DFT results

Formula, Space group, System, Functional, Remark, Result
α-Al2O3, -, "Hg-for-Al substitution, charge +2, spin 1/2, about C1 symmetry, nucleus: O with 3 Al at 1.93 to 2.11 Å and 1 Hg at 2.05 Å, 2.68 Å from the atom with the most spin", r²SCAN on HSE06 geometries, -, ¹⁷O quadrupolar coupling constant CQ -8.70 MHz; spin density integrated over the atom's Voronoi cell 0.049 electrons
baddeleyite (ZrO2), -, "complex formed by an Y-for-Zr substitution and a Nb-for-Zr substitution, charge +1, spin 1/2, about C1 symmetry, nucleus: O with 3 Zr at 2.03 to 2.17 Å, 2.77 Å from the atom with the most spin", r²SCAN on HSE06 geometries, -, ¹⁷O quadrupolar coupling constant CQ -1.48 MHz; spin density integrated over the atom's Voronoi cell 0.075 electrons
α-quartz GeO2, -, "complex formed by an interstitial H atom and a F-for-O substitution, charge +1, spin 1/2, about C1 symmetry, nucleus: O with 2 Ge at 1.75 to 1.76 Å, 1.76 Å from the atom with the most spin", r²SCAN on HSE06 geometries, this charge is never the stable one, ¹⁷O quadrupolar coupling constant CQ -6.50 MHz; spin density integrated over the atom's Voronoi cell 0.110 electrons
hafnon (HfSiO4), -, "complex formed by an interstitial H atom and a La-for-Hf substitution, charge +1, spin 1/2, about C1 symmetry, nucleus: O with 1 Si at 1.66 Å and 2 Hf at 2.19 to 2.30 Å, 2.24 Å from the atom with the most spin", PBEsol on HSE06 geometries, "the defect's images may have set the spin's place; the sign means little, as η is near 1", ¹⁷O quadrupolar coupling constant CQ 3.60 MHz
monoclinic HfO2, -, "complex formed by a Ti-for-Hf substitution and a C-for-O substitution, charge +1, spin 1/2, on the O site with 3 Hf at a mean 2.08 Å, about C1 symmetry, nucleus: O with 2 Hf at 2.01 to 2.02 Å and 1 Ti at 2.23 Å, 2.59 Å from the atom with the most spin", r²SCAN on HSE06 geometries, "this charge is never the stable one; the sign means little, as η is near 1", ¹⁷O quadrupolar coupling constant CQ 0.57 MHz
MgO, Fm-3m, "Ti on Mg's site next to interstitial H, charge -1, spin 1, about C3v symmetry, nucleus: O with 6 Mg at 2.07 to 2.13 Å, 4.72 Å from the atom with the most spin, mean of 6 alike", r²SCAN on HSE06 geometries, -, ¹⁷O quadrupolar coupling constant CQ 0.62 MHz; spin density integrated over the atom's Voronoi cell 0.001 electrons